Simulation summary

DFT (r2SCAN) predicts that As solute atom at the [0001]-tilt Σ7 (213̄0) symmetric GB in hexagonal close-packed Ru (solute at its minimum-energy site, area per solute 0.61 nm²) has a smallest As-Ru spacing around the As solute of 2.37 Å, a Bader charge of the As solute of -0.13 e, an atomic magnetic moment of the As solute, Hirshfeld partitioning of 0.00 Bohr magnetons and an As solute Voronoi volume of 13.8 Å^3.

LAK on r2SCAN geometries gives an O atom (bonded to 4 Zn; 1.71 Å from the defect) at interstitial H (charge -1; as a hydroxyl; nearest metals Zn at 2.4 Å, Zn at 2.4 Å, Zn at 2.4 Å, Zn at 2.6 Å and Zn at 2.7 Å) in a-InZnO (In:Zn = 1:5) (remark: such values missed their lab check; a learned potential made the glass; metals trap two of the electrons, and in HSE06 such forms are almost never as stable as charge +1; includes a lasting rearrangement of the glass) a C_Q (e²qQ/h) of ¹⁷O of 3.74 MHz.

r2SCAN ΔSCF on HSE06 geometries gives an O atom (bonded to 2 Si at 1.62 to 1.67 Å with an angle of 137°; 3.2 Å from the defect's centre; 0.8 Å into the amorphous SiO2 from the interface) at interstitial H (charge -1; 2.4 Å into the amorphous SiO2 from the interface) in a stack of Si(111) with an overlayer of SiO₂ (remark: atoms' shifts narrowly missed their lab check; one small model of the interface; a bond of the stack has broken) an O 1s chemical shift from the average binding energy in the bulk-like region of the amorphous SiO₂ in the absence of the defect of -1.46 eV.

DFT (r2SCAN) predicts that the Cᵢ–Ti_Si center in 4H-SiC (4H polytype, charge -1, Cs symmetry, local vibrational mode: the 2nd highest of 3, an asymmetric Si-C-Ti stretch) (remark: may lie within the host's longitudinal optical band) has a vibrational frequency in the harmonic approximation of 1002 1/cm, an ω_harm (¹²C → ¹³C at the defect's C) of 986 1/cm and a harmonic vibrational frequency with carbon-13 substituted for carbon-12 at a neighboring site 1.38 Å from the defect's carbon atom of 990 1/cm.

PBE0-D3(BJ) gives the gas-phase reaction As(iPr)3 → AsH(iPr)2 + propene (remark: not checked against measurements) a HTS − H_reactants at 298 K, single step of 250.9 kJ/mol and a single-step entropy of the transition state relative to the reactants at 298 K and 1 bar of 12 J/(mol K).

RPBE on r2SCAN geometries gives Cr diffusion by exchange with a vacancy in Ta₂N (space group #162) (substitutional on the Ta site, paired with V_Ta) (remark: not checked against measurements; activation energies built on it missed their lab check) an Em in the (001) plane of 2.87 eV, an upper bound on the migration barrier for three-dimensional diffusion of 3.59 eV and a highest transition-state energy among the impurity hops, referenced to the ground-state impurity–vacancy complex of 2.67 eV.

r2SCAN+rVV10//rev-vdW-DF2 gives SiH3Cl adsorbed on Si-terminated PtSi(011) (axes b < a < c) precovered with 3.8 CH2CHCH2 per nm² (surface cell area 1.58 nm²) (remark: the same calculation in rev-vdW-DF2 missed its lab check on clean surfaces) an adsorption energy ΔE_ads (exothermic negative) of -0.37 eV and an adsorption energy relative to that on the clean surface (positive = destabilized) of -0.03 eV.

hybrid DFT (HSE06) gives wurtzite ZnO doped with Na on 8.33% of cation sites and charge-compensated by vacancies on 4.17% of the O sites (fully relaxed, single Zn₄₄Na₄O₄₆ SQS) (remark: not checked against measurements) a unit-cell parameter a of 3.284 Å and a c lattice parameter of 5.267 Å.

r2SCAN+rVV10 gives a Bi adatom on bare InP(110) a shortest distance to an P atom at the transition state of the lowest-barrier hop of 2.83 Å, a Δz from the clean surface's topmost atom, at the saddle point of the hop with the lowest activation energy of 1.33 Å, a Bader partial charge at the lowest-barrier hop's transition state of 0.26 e and a magnitude of the adatom's Hirshfeld magnetic moment (spin only) at the easiest hop's transition state of 0.45 Bohr magnetons.

hybrid DFT (HSE06) predicts that the V_O–Hf_Al center in α-Al₂O₃ (charge -1, spin 1, about C1 symmetry, nucleus: O with 4 Al at 1.82 to 2.07 Å, 3.05 Å from the atom with the most spin) (remark: the ground state is unsure) has an oxygen-17 hyperfine interaction tensor eigenvalue closest to zero of -35.1 MHz, an intermediate-magnitude principal value of the ¹⁷O hyperfine tensor of -35.9 MHz, an oxygen-17 hyperfine interaction tensor eigenvalue farthest from zero of -46.2 MHz and a core-polarization contribution to the ¹⁷O isotropic hyperfine coupling constant of 2.29 MHz.

harmonic transition-state theory on optB88-vdW//rev-vdW-DF2 predicts that the cleavage of one Br atom from adsorbed SiBrCl₂ to form SiCl₂* and Br* on the Sc/Si termination of ScSi(010) (axes chosen so that c < a < b) (remark: the same calculation in rev-vdW-DF2 missed its lab check on barriers) has a log10 of the rate constant of the forward reaction in s⁻¹ at 200 °C of 11.9, a log10 of the rate constant of the forward reaction in s⁻¹ at 300 °C of 12.0, a log10 of the rate constant of the forward reaction in s⁻¹ at 400 °C of 12.1 and a log10 of the reverse rate constant in s⁻¹ at 300 °C, per site at unit coverages of 0.7.

r2SCAN ΔSCF on r2SCAN+rVV10 geometries predicts that an In atom (in CH5InN; bonded to N and C, and to 2 O of the surface) of the adsorbed product of the step O-InMe2* + NH3 → O-InMe(NH2)* + CH4 (earlier: InMe3 binds at O-H and loses Me as CH4) on α-cristobalite SiO₂(101) slab with single (Q3) silanols at a coverage of 4.9 nm⁻² (adsorbate coverage of 0.61 per nm²) (remark: its lab check passed, but had no case like this; its calibration, in a metal, may not carry over; the product may have lower forms) has an In 3d5/2 binding energy (referenced to the vacuum level of the adsorbate-free surface, calibrated to one measured line) of 451.15 eV.